{"formula": "hexagonal gallium phosphide", "sg": "P6̄m2, hexagonal", "xc": "GFN1-xTB (tight binding)", "energy relative to zinc blende [meV atom⁻¹]": 499.6}
{"formula": "monoclinic OsRuFe₂P₈", "sg": "C2/m, monoclinic", "xc": "r2SCAN meta-GGA", "volume per atom [Å³/atom]": 13.7}
{"formula": "rhombohedral V₄Si₃Ge", "sg": "R3, rhombohedral", "xc": "GGA-PBEsol", "volume per atom [Å³/atom]": 13.2}
{"formula": "Sr2SiO4", "sg": "Fddd", "xc": "GGA-PBEsol", "lowest optical phonon frequency at Γ (imaginary shown as negative) [cm⁻¹]": 67.40, "average high-frequency dielectric constant": 3.131, "isotropic average of the lattice thermal conductivity tensor at 300 K [W/mK]": 4.422, "average lattice thermal conductivity of the isotopically pure crystal at 300 K [W/mK]": 4.443, "polarization-averaged long-wavelength refractive index": 1.769, "expt.": "Sr2SiO4 (phase not stated): refractive index 1.727 (at 589 nm, least principal value)"}
{"formula": "rhombohedral Ga₄C₃", "sg": "R3̄m, rhombohedral", "xc": "HSE06 hybrid DFT", "volume per atom [Å³/atom]": 12.3}
{"formula": "orthorhombic germanium monoxide", "sg": "Imm2, orthorhombic", "case": "P = 4 GPa", "xc": "rVV10", "remark": "without LO-TO splitting", "top zone-centre optical mode [cm⁻¹]": 512}
{"formula": "rhombohedral Pb₄SSeTe₂", "sg": "R3m, rhombohedral", "xc": "GGA-PBEsol", "calculated bandgap energy [eV]": 0.38}
{"formula": "trigonal Sn₂MoS₃Te₃", "sg": "P3m1, trigonal", "xc": "rVV10", "elastic constant C33 [GPa]": 42.77, "elastic constant C44 [GPa]": 8.35, "Hill-averaged Poisson ratio": 0.342}